compound & symmetry & system & theory & result \\
\hline
IrSnTe4 & P2/m, #10 & - & r2SCAN+rVV10 & bulk modulus K 52 GPa \\
SrCu2O3 & Cmmm, #65 & +3.6% shear strain between [001] and [010] & PBEsol & density of states within about 0.2 eV of the Fermi energy 0.312 states/eV per atom; strain-induced change in total energy 0.993 meV per atom; shearing stress (τ) 0.674 GPa \\